First-principles data

According to r²SCAN, neutral magnesium on the nickel site (MgNi) in As2MgNi4 [P42/mnm] (28-atom cell) has a density of states within about 0.4 eV of the Fermi energy of 0.579 states/eV per atom.

At the r²SCAN level, a cadmium-for-niobium substitution (CdNb) (site 3 of 3) in BaNb7O9 [P4/mmm] (14.3% Cd) shows a density of states within about 0.4 eV of the Fermi energy of 0.290 states/eV per atom.

According to GGA-PBEsol, a neutral aluminum vacancy (VAl) (next to 8 Al, 3 Nb and 1 W) in Al12Nb2TiW [Cmm2] (48-atom cell) has a density of states within about 0.4 eV of the Fermi energy of 0.285 states/eV per atom.

According to HSE, a neutral Ga interstitial in Mg14CrGa [P-6m2] (32-atom cell) has a density of states within about 0.4 eV of the Fermi energy of 0.315 states/eV per atom and a spin polarisation in the vicinity of the Fermi level of -5.10 %.